Calculated properties

We ran PET-OMat-S (machine-learned potential) on a neutral H interstitial in InGa2P3 (I-4m2) (30-atom cell, from the pure elements) and found that its defect formation energy is 1.0 eV.
We ran GGA-PBE on a neutral niobium-on-yttrium antisite in YNbO$_{4}$ (P2$_{1}$) (24-site supercell, all Δμ = 0 relative to the elemental phases) and found that its defect formation energy is 4.0 eV.
When a neutral Mg-on-Zn antisite (site 3 of 3) in Mg2Zn3S5 (Cm) (30-atom cell, from the pure elements) is calculated with GGA-PBEsol, the defect formation energy is -1.2 eV.
When a neutral germanium vacancy (site 4 of 4) in ordered Ge$_{0.25}$Si$_{0.75}$ (P3m1) (in the silicon-rich limit, using a cell of 48 atoms) is calculated with MACE-MPA-0 (machine-learned potential), the defect formation energy is 2.8 eV.
We ran AM05 on a neutral chlorine vacancy in rock-salt RbCl (in the rubidium-rich limit, using a cell of 32 atoms) (remark: doubtful: it includes the strain energy of another functional's geometry) and found that its defect formation energy is 0.8 eV.
We ran SevenNet-0 (machine-learned potential) on a neutral titanium vacancy in ZrTiNO (R3m) (28-site supercell, all Δμ = 0 relative to the elemental phases) and found that its defect formation energy is 0.7 eV.
When a neutral Ag-on-Te antisite in AgInSTe (R3m) (28-atom cell, from the pure elements) is calculated with PBE+D3 (remark: doubtful: it includes the strain energy of another functional's geometry), the defect formation energy is 0.8 eV.
When the neutral cadmium self-interstitial in ordered Cd$_{0.5}$Zn$_{0.5}$S$_{0.5}$Se$_{0.5}$ (P3m1) ((0001) biaxial strain ε = +1% (indexed on the ordered crystal's axes), 36 atoms per cell, elemental reference states) is calculated with rVV10 (remark: doubtful: it includes the strain energy of another functional's geometry), the defect formation energy is 2.3 eV.
We ran PBE+D3(BJ) on a neutral Cu vacancy in Cu (Fm-3m) (27-atom cell, from the pure elements) (remark: doubtful: it includes the strain energy of another functional's geometry) and found that its defect formation energy is 1.5 eV. In the lab, Cu (fcc, Fm-3m) shows a vacancy formation energy of 1.28 eV.
When a neutral tin vacancy in ordered ZnSn$_{0.5}$Ge$_{0.5}$O$_{3}$ (R3) (40-site supercell, all Δμ = 0 relative to the elemental phases) is calculated with MACE-MPA-0 (machine-learned potential), the defect formation energy is 8.3 eV.
We ran revPBE on a neutral germanium-on-magnesium antisite in ordered Mg$_{0.5}$Zn$_{0.5}$Si$_{0.5}$Ge$_{0.5}$O$_{3}$ (R3) (40-site supercell, all Δμ = 0 relative to the elemental phases) and found that its defect formation energy is 5.2 eV.
When a neutral Ga vacancy in LaGa2 (Cmmm) (under -2.4% of biaxial strain in the (11-20) plane, 24-atom cell, Ga-rich) is calculated with GGA-PBEsol, the defect formation energy is 2.0 eV.